Computed values

| crystal | case | method | remark | result |
|---|---|---|---|---|
| dissociation of adsorbed Ru(dmpd)2 into adsorbed Ru(CH3C(CH)CHC(CH2)CH3)(dmpd) and adsorbed H on Ru(10-15) carrying 5.9 preadsorbed CO per nm² | 1.69 nm² cell, dmpd: 2,4-dimethylpentadienyl | harmonic transition-state theory on optB88-vdW//rev-vdW-DF2 | the same calculation in rev-vdW-DF2 missed its lab check on clean surfaces' barriers; may be too fast, as any rise to the separated fragments isn't counted | log10 of the forward rate constant in s⁻¹ (200 °C) 12.7; log10 of the forward rate constant in s⁻¹ (300 °C) 12.7; log10 of the forward rate constant in s⁻¹ (400 °C) 12.7 |
| silver atom replacing rhodium at the Σ3 [1-10](112) symmetric tilt grain boundary in RhAl of CsCl type | A = 0.87 nm² per solute | r²SCAN | not checked against measurements | Rice-Wang change in the work of separation per solute atom (negative if embrittling) (solute at its most stable site on either fracture surface) -1.11 eV; change in the work of separation per area (solute at its most stable site on either fracture surface) -0.20 J/m²; free-surface segregation energy from a substitutional site in bulk RhAl (negative if bound) (solute at its most stable site on either fracture surface) -2.11 eV |
| gaseous Ru(dmbd)(CO)3 | name: tricarbonyl(2,3-dimethylbutadiene)ruthenium | binary-encounter-Bethe (BEB) theory on G0W0 levels//ωB97X-D3(BJ) | not checked against measurements | total electron-impact ionization cross section at 70 eV 31.1 Å²; total electron-impact ionization cross section at 100 eV 30.7 Å²; total electron-impact ionization cross section at 200 eV 25.0 Å²; total electron-impact ionization cross section at 500 eV 15.0 Å²; total electron-impact ionization cross section at 1000 eV 9.15 Å² |
| the gas-phase abstraction Zn(C2H5)2 + NH2 → Zn(C2H4)(C2H5) + NH3 | - | PW6B95-D3(BJ)//ωB97X-D3(BJ) | - | reaction enthalpy at 298 K -62.5 kJ/mol |